Computed values

Calculations on cleavage of SiH2I2* into SiH2I* + I* on a tetragonal MoSi2(112) slab terminated by Si and pre-covered by 9.7 CO per nm² (1.24 nm² cell) with RPBE//rev-vdW-DF2 (remark: the surface itself rearranges; the layer rearranges into a lower form than its reference; an adsorbed state may be short-lived; the layer has a lower arrangement that the search missed; the barrier may be too high, as the path starts above the reactants' lowest state; counts from the reactant's rearranged layer; the top may be too high, as its layer is in a higher form than the reactant's; may include a further rebuilding of the surface; the reactant is unbound in this method, so this means little) yield an activation energy from the adsorbed reactant of 2.51 eV.
With RPBE//rev-vdW-DF2, we obtain for the elementary step CH3CH2OH* → CH3CHOH* + H* on O-covered Ru(0001) with 9.8 preadsorbed O atoms per nm² (1.02 nm² cell) (remark: the barrier may be too high, as the path starts above the reactants' lowest state) an activation energy from the adsorbed reactant of 1.39 eV, an E_a of the reverse step, with the products adsorbed apart as the reference of 0.28 eV and a difference in gas-referenced transition-state energy between the covered and clean surfaces (covered − clean) of 0.37 eV.
With r2SCAN+rVV10//rev-vdW-DF2, we obtain for the reaction Ir(cod)(Cp)* → Ir(Cp)* + cod* on Ir(111) precovered with 5.6 CO per nm² (1.61 nm² cell, cod: 1,5-cyclooctadiene) (remark: the same calculation in rev-vdW-DF2 missed its lab check on clean surfaces' barriers; the barrier may be too high, as the path starts above the reactants' lowest state; DFT didn't follow the whole path) an activation energy from the adsorbed reactant of 1.92 eV and a saddle-point energy with respect to the gaseous reactant of 0.44 eV.
With r2SCAN+rVV10//rev-vdW-DF2, we obtain for C–H bond cleavage in EtCpH* to give (EtCp)* and H* over Rh(100) (EtCpH: 1-ethylcyclopentadiene) (remark: the same calculation in rev-vdW-DF2 missed its lab check) an activation energy from the adsorbed reactant of 0.08 eV and a saddle-point energy with respect to the gaseous reactant of -3.02 eV.